Computed values

Compound; Space group; System; Theory; Remark; Result
ordered Hf₀.₅Zr₀.₅N; P6₃/mmc, no. 194; -; HSE06; -; average DOS within approximately ±0.2 eV of the Fermi level 0.050 states/eV per atom
YZnP; P6̄m2, no. 187; on the lattice of YCuP; r2SCAN; -; "average DOS within approximately ±0.2 eV of the Fermi level 0.121 states/eV per atom; orientationally averaged ρλ figure of merit 70.64 10⁻¹⁶ Ω m²; ρ0λ within the basal plane 71.34 10⁻¹⁶ Ω m²"
BaAu₂PbTe₄; I222, no. 23; on the lattice of BaAu2GeTe4; r2SCAN+SOC; -; average DOS within approximately ±0.2 eV of the Fermi level 0.131 states/eV per atom
ScZr₄In; Cmmm, no. 65; -; HSE06; -; average DOS within approximately ±0.2 eV of the Fermi level 0.593 states/eV per atom
Nb₃Ru₄Cu; I4/mmm, no. 139; -3.6% biaxial strain in the (001) plane; LDA; doubtful; average DOS within approximately ±0.2 eV of the Fermi level 0.412 states/eV per atom
hcp calcium; P6₃/mmc, no. 194; -; r2SCAN; doubtful; average DOS within approximately ±0.2 eV of the Fermi level 1.139 states/eV per atom
HfCr₂N; P4/nmm, no. 129; -; OFR2; -; average DOS within approximately ±0.2 eV of the Fermi level 0.516 states/eV per atom
In₄BSb₅; R3m, no. 160; -; r2SCAN; -; "average DOS within approximately ±0.2 eV of the Fermi level 0.072 states/eV per atom; VRH shear modulus G 21.31 GPa; Young's modulus E in the Hill approximation 55.63 GPa; elastic stiffness coefficient c11 71.78 GPa; elastic stiffness coefficient c12 36.35 GPa; elastic stiffness coefficient c13 28.23 GPa"
LaAuSn; P6₃mc, no. 186; -; PBEsol+SOC; -; average DOS within approximately ±0.2 eV of the Fermi level 0.206 states/eV per atom
TiTaNi₂Al₄; Pmm2, no. 25; -2% uniaxial strain along [001]; HSE03+SOC; -; "average DOS within approximately ±0.2 eV of the Fermi level 0.474 states/eV per atom; ΔE vs. the undeformed cell 3.661 meV per atom; uniaxial stress (tension positive) -4.084 GPa"
Y₂NBi; P4/nmm, no. 129; -1% biaxial strain in the (110) plane; PBEsol; -; "average DOS within approximately ±0.2 eV of the Fermi level 0.117 states/eV per atom; ΔE vs. the undeformed cell 2.767 meV per atom; ⟨σ∥⟩ (tension positive) -1.971 GPa"
IrNiCu; P3m1, no. 156; on the lattice of CoNiCu; PBEsol; -; "average DOS within approximately ±0.2 eV of the Fermi level 1.077 states/eV per atom; average Fermi velocity 3.056 10⁵ m/s; spin polarization around the Fermi energy -11.57 %; highest spin moment of any atom 0.380 μ_B"
WIrTiAl; F4̄3m, no. 216; -; r2SCAN; -; "average DOS within approximately ±0.2 eV of the Fermi level 0.679 states/eV per atom; average Fermi velocity 3.444 10⁵ m/s; spin polarization around the Fermi energy -29.55 %; highest spin moment of any atom 1.187 μ_B"
SrNi₂As₂; I4/mmm, no. 139; -1.5% biaxial strain in the (100) plane; WC; -; average DOS within approximately ±0.2 eV of the Fermi level 0.522 states/eV per atom
HfZrSn; I4mm, no. 107; on the lattice of HfNbSn; HSE06; -; "average DOS within approximately ±0.2 eV of the Fermi level 0.332 states/eV per atom; average Fermi velocity 3.704 10⁵ m/s"
VMo₃; P4/mmm, no. 123; -; HSE12; -; "average DOS within approximately ±0.2 eV of the Fermi level 0.359 states/eV per atom; average Fermi velocity 7.761 10⁵ m/s; VRH shear modulus G 122.2 GPa; Young's modulus E in the Hill approximation 319.9 GPa; elastic stiffness coefficient c11 428.9 GPa; elastic stiffness coefficient c12 249.8 GPa"
D022-TiGa₃; -; -; LDA; -; "average DOS within approximately ±0.2 eV of the Fermi level 0.346 states/eV per atom; average Fermi velocity 5.644 10⁵ m/s"
Nb₄WC₂N₃; P6̄m2, no. 187; -; HSE06; -; average DOS within approximately ±0.2 eV of the Fermi level 0.297 states/eV per atom
HfTaAl2; Cmmm; on the lattice of TiTaAl2; PBEsol; -; "average DOS within approximately ±0.2 eV of the Fermi level 0.532 states/eV per atom; average Fermi velocity 5.208 10⁵ m/s; unscreened plasma energy averaged over polarisation directions 5.910 eV; orientationally averaged ρλ figure of merit 9.415 10⁻¹⁶ Ω m²"
BaLa₂Ir; R3m, no. 160; -; MS-B86bl; -; "average DOS within approximately ±0.2 eV of the Fermi level 0.938 states/eV per atom; average Fermi velocity 2.910 10⁵ m/s"
Ge₄Si₃C; Pm, no. 6; -2.4% biaxial strain in the (100) plane; HSE06; -; "average DOS within approximately ±0.2 eV of the Fermi level 0.068 states/eV per atom; ΔE vs. the undeformed cell 15.26 meV per atom; ⟨σ∥⟩ (tension positive) -5.696 GPa"
PdPt₂Sb₂; R3̄m, no. 166; -2% uniaxial strain along [1-100]; HSE06; -; "average DOS within approximately ±0.2 eV of the Fermi level 0.323 states/eV per atom; ΔE vs. the undeformed cell 1.712 meV per atom; uniaxial stress (tension positive) -1.293 GPa"
Y₂CuIn; Fm3̄m, no. 225; -; r2SCAN; -; "average DOS within approximately ±0.2 eV of the Fermi level 0.649 states/eV per atom; average Fermi velocity 3.124 10⁵ m/s"
HfZrTiN₂; R3m, no. 160; -; LDA; -; average DOS within approximately ±0.2 eV of the Fermi level 0.494 states/eV per atom
CaNiGa₂; Cmcm, no. 63; on the lattice of CaZnGa2; r2SCAN+rVV10; -; average DOS within approximately ±0.2 eV of the Fermi level 0.497 states/eV per atom
Sr2Ag3; Immm; -; WC; -; average DOS within approximately ±0.2 eV of the Fermi level 0.497 states/eV per atom
BaMgIn3; I-4m2; +0.5% biaxial strain in the (001) plane; LDA (VWN); -; average DOS within approximately ±0.2 eV of the Fermi level 0.351 states/eV per atom
HfRuIrTl; F4̄3m, no. 216; -; r2SCAN+rVV10; -; average DOS within approximately ±0.2 eV of the Fermi level 0.149 states/eV per atom
Zr₂RuN₃; P3̄m1, no. 164; on the lattice of Zr2NbN3; r2SCAN; -; "average DOS within approximately ±0.2 eV of the Fermi level 0.327 states/eV per atom; unscreened plasma energy averaged over polarisation directions 4.461 eV; ωp (basal plane) 4.523 eV; Drude ħω_p (c-axis component) 4.336 eV; orientationally averaged ρλ figure of merit 13.78 10⁻¹⁶ Ω m²; ρ0λ within the basal plane 13.88 10⁻¹⁶ Ω m²"
Y₄Ga₂O; I4/mmm, no. 139; -; WC; doubtful: the average over energy may be far from the value at the Fermi level itself, and can even change the other way; average DOS within approximately ±0.2 eV of the Fermi level 0.517 states/eV per atom
HfRu₄Pt; F4̄3m, no. 216; -; PBEsol; -; average DOS within approximately ±0.2 eV of the Fermi level 1.551 states/eV per atom
VWCN; Pm; on the lattice of TaWCN; mTASK; -; average DOS within approximately ±0.2 eV of the Fermi level 0.098 states/eV per atom